Simulation summary

Q: What does optB88-vdW give for Ti3Nb3Ge2Si (P31m)?
A: The density of states within about 0.4 eV of the Fermi energy is 0.802 states/eV per atom.

Q: What does HSE12s give for cadmium substituting for gallium in Ba2Au6ZnGa (R-3m, No. 166) (on 1 of 4 sublattice sites)?
A: The density of states within about 0.4 eV of the Fermi energy is 0.368 states/eV per atom.

Q: What does DFT-PBEsol give for ruthenium substituting for titanium in Ti2AlC MAX phase (P6_3/mmc, No. 194) (on 1 of 16 sublattice sites)?
A: The density of states within about 0.4 eV of the Fermi energy is 0.450 states/eV per atom.

Q: What does DFT-PBEsol give for Cd2Zn4S2Te3Se (C2, No. 5)?
A: The density of states within about 0.4 eV of the Fermi energy is 0.037 states/eV per atom and the ΔH_mix relative to CdZn2STe2 (C222) and CdZn2SSe2 (C222) is 7.402 meV per atom.

Task: estimate the v2-sregTM result for Ca3Cu3Zn8 (C2/m).
Answer: density of states within about 0.4 eV of the Fermi energy 0.425 states/eV per atom

Task: estimate the DFT-PBEsol result for a neutral missing manganese atom in Zr2MnZn (P4/mmm, No. 123) (32-atom simulation cell).
Answer: density of states within about 0.4 eV of the Fermi energy 0.884 states/eV per atom

Q: What does DFT-r2SCAN give for CoPtNi3Al3 (P4mm, No. 99)?
A: The density of states within about 0.4 eV of the Fermi energy is 0.658 states/eV per atom.

Q: What does r2SCAN+D3(BJ) give for a neutral V-on-Hf antisite in Hf2TiV2Se10 (P-3m1) (45-atom cell)?
A: The density of states within about 0.4 eV of the Fermi energy is 0.442 states/eV per atom, the electron spin polarization in an energy window around EF is 65.30 %, the net spin magnetization integrated over the cell is 7.965 μ_B and the largest local magnetic moment (spin contribution) is 1.604 μ_B.

Task: estimate the DFT-HSE06 result for Sc4Ir2Au (R-3m, No. 166).
Answer: density of states within about 0.4 eV of the Fermi energy 0.438 states/eV per atom

Task: estimate the DFT-r2SCAN result for a neutral palladium-on-yttrium antisite in Y2Pd2Ga3 (C2/m, No. 12) (28-atom simulation cell).
Answer: density of states within about 0.4 eV of the Fermi energy 0.489 states/eV per atom

Q: What does WC give for a neutral vanadium-on-zirconium antisite in ZrV4W (F-43m, No. 216) (24-atom simulation cell)?
A: The density of states within about 0.4 eV of the Fermi energy is 1.242 states/eV per atom.

Task: estimate the HSE12s result for a neutral Ge-on-W antisite (next to 3 Ge and 7 Si) in W3Mo2GeSi9 (Fmm2) (45-atom cell).
Answer: density of states within about 0.4 eV of the Fermi energy 0.159 states/eV per atom

Q: What does DFT-r2SCAN give for tin substituting for silicon (site 1 of 2) in La2PtAl6Si4 (R-3m, No. 166) (on 1 of 16 sublattice sites)?
A: The density of states within about 0.4 eV of the Fermi energy is 0.266 states/eV per atom.

Q: What does rVV10 give for tungsten substituting for molybdenum (site 2 of 4) in Ti4Mo4C3N5 (P3m1, No. 156) (x_W = 25%)?
A: The density of states within about 0.4 eV of the Fermi energy is 0.513 states/eV per atom.

Q: What does r2SCAN+SOC give for Se substituting for S in Y3InS (Cmcm) (1 in 6)?
A: The density of states within about 0.4 eV of the Fermi energy is 0.708 states/eV per atom.

Task: estimate the TM result for ScIrO4 (P2_1/c, No. 14).
Answer: density of states within about 0.4 eV of the Fermi energy 0.583 states/eV per atom